Simulation summary

a 3-atom Ti cluster on monolayer WSe2, lowest heaped or upright form by r2SCAN+rVV10 → smallest Ti-Ti separation within the cluster 2.32 Å, d$_{min}$ to surface Se 2.67 Å, total Bader charge of the cluster 1.05 e, Hirshfeld net spin population N↑ − N↓ of the cluster 4.3 μB, E$_{adh}$, frozen free-cluster reference (positive = bound) 2.13 eV
Ti_5 supported on CH$_{3}$-passivated Si(111), every top-layer Si atom capped by a single CH$_{3}$, lowest heaped or upright form by r2SCAN+rVV10 (remark: may include a change of the surface itself) → smallest Ti-Ti separation within the cluster 2.48 Å, d$_{min}$ to surface H 2.12 Å, total Bader charge of the cluster 0.53 e, Hirshfeld net spin population N↑ − N↓ of the cluster 2.0 μB, E$_{adh}$, frozen free-cluster reference (positive = bound) 1.11 eV